DFT results

PET-OMat-S (machine-learned potential) gives orthorhombic AlAg₂BaSe₄ [I222] a lowest zone-center optical phonon frequency (negative if imaginary) of 28.12 1/cm. rev-vdW-DF2 predicts that WSnS4 [P-6m2] has a lowest zone-center optical phonon frequency (negative if imaginary) of 30.54 1/cm. MACE-MPA-0 (machine-learned potential) gives orthorhombic ZnSc₃N [Cmcm] a lowest zone-center optical phonon frequency (negative if imaginary) of 92.06 1/cm. PET-OMat-S (machine-learned potential) gives orthorhombic PbGeSi₃ [Imm2] a lowest zone-center optical phonon frequency (negative if imaginary) of 43.24 1/cm.